{"formula": "clean Mo(110)", "case": "band of the symmetric C-H stretch of CH3 bonded to N (one mode per cell) at the reacting site after the step NMe2* → NMe* + CH3* (earlier: NMe2 is adsorbed alone), 1.1 nm² surface cell", "xc": "rev-vdW-DF2", "remark": "such values missed their lab check in r2SCAN+rVV10; the product may have lower forms", "wave number (harmonic) [cm⁻¹]": 2892}
{"formula": "reaction Ru(EtCp)(dmpd)* → Ru(EtCp)* + dmpd* on Ru(0001) precovered with 7.5 CO per nm²", "case": "1.59 nm² cell, dmpd: 2,4-dimethylpentadienyl", "xc": "RPBE//rev-vdW-DF2", "remark": "the barrier may be too high, as the path starts above the reactants' lowest state; DFT didn't follow the whole path; the reactant is unbound in this method, so this means little", "transition-state energy relative to the adsorbed reactant [eV]": 1.96}
{"formula": "gaseous AlClBr2", "case": "name: dibromochloroaluminium", "xc": "binary-encounter-Bethe (BEB) theory on G0W0 levels//ωB97X-D3(BJ)", "remark": "not checked against measurements", "electron collisional ionisation rate coefficient in a Maxwellian plasma with kT_e = 2 eV [m³/s]": 3.1e-16, "electron collisional ionisation rate coefficient in a Maxwellian plasma with kT_e = 3 eV [m³/s]": 3e-15, "electron collisional ionisation rate coefficient in a Maxwellian plasma with kT_e = 5 eV [m³/s]": 2.1e-14, "electron collisional ionisation rate coefficient in a Maxwellian plasma with kT_e = 10 eV [m³/s]": 1.1e-13}
{"formula": "a-In–Ga–Zn–O with cation ratio In:Ga:Zn = 5:1:3", "case": "Zn atom (bonded to 5 O; 2.85 Å from the defect) at interstitial H (charge -1; as a hydroxyl; nearest metals Zn at 2.5 Å, Zn at 2.8 Å, In at 2.8 Å, In at 2.8 Å and Zn at 2.8 Å)", "xc": "DFT-r2SCAN", "remark": "such values missed their lab check; a learned potential made the glass; it may ionize in a larger cell; metals trap two of the electrons, and in HSE06 such forms are almost never as stable as charge +1; includes a lasting rearrangement of the glass", "⁶⁷Zn NQCC (C_Q) [MHz]": 17.6, "EFG asymmetry parameter η": 0.85}
{"formula": "zircon (ZrSiO₄)", "case": "N at the O position (N_{O}), charge +3, spin 1, about C1 symmetry, nucleus: Zr with 8 O at 2.02 to 2.71 Å, 3.68 Å from the atom with the most spin", "xc": "DFT-HSE06", "remark": "this charge is never the stable one; a lower, rearranged state exists; the isotropic part is numerically unsure by about 3 MHz; the isotropic part lacks core polarization", "A(⁹¹Zr) principal value (smallest in magnitude) [MHz]": -0.39, "⁹¹Zr principal hyperfine coupling constant of intermediate magnitude [MHz]": -0.55, "largest-magnitude principal value of the ⁹¹Zr hyperfine tensor [MHz]": -2.20}
{"formula": "a-Ga-Zn-O (cation ratio Ga:Zn = 1:5)", "case": "O atom (bonded to 1 Ga and 2 Zn; 2.68 Å from the defect) at interstitial H (charge -1; as H on metal; nearest metals Zn at 1.6 Å, Ga at 2.6 Å, Zn at 2.7 Å, Zn at 3.0 Å and Ga at 3.0 Å)", "xc": "LAK on r2SCAN geometries", "remark": "such values missed their lab check; a learned potential made the glass; usually not the lowest form at this charge; includes a lasting rearrangement of the glass", "¹⁷O NMR quadrupolar coupling parameter C_Q [MHz]": 4.87}
{"formula": "a-In–Ga–Zn–O with cation ratio In:Ga:Zn = 3:2:1", "case": "In atom (bonded to 5 O and 1 H; to 6 O without the defect; 2.31 Å from the defect) at an O vacancy holding one H (charge +1; as H on metal; the missing O was bonded to 4 In; nearest metals In at 2.0 Å, In at 2.2 Å, In at 2.2 Å, In at 2.3 Å and Ga at 3.3 Å)", "xc": "DFT-r2SCAN", "remark": "not checked against measurements; a learned potential made the glass; without the cell's charged background, about 0.2 eV higher per unit of positive charge; with the core hole its sign may differ", "initial-state In 1s binding energy relative to the average for indium in the defect-free film [eV]": 0.49, "initial-state In 1s core-level binding energy shift relative to the same atom in the defect-free structure [eV]": 0.39}
{"formula": "amorphous In-Ga-Zn oxide (In:Ga:Zn = 2:1:1)", "case": "In atom (bonded to 6 O; 3.97 Å from the defect) at an O vacancy with one H 2.3 Å away (charge -1; as H on metal; the missing O was bonded to 1 In, 1 Ga and 1 Zn; the metals nearest to the vacant site are Ga at 1.6 Å, In at 1.8 Å, Zn at 2.6 Å, Zn at 2.9 Å and Ga at 3.4 Å)", "xc": "HSE06 on r2SCAN geometries", "remark": "such values missed their lab check, which had only other elements; a learned potential made the glass; metals trap two of the electrons, and in HSE06 such forms are almost never as stable as charge +1", "¹¹⁵In quadrupolar coupling constant C_Q [MHz]": 265}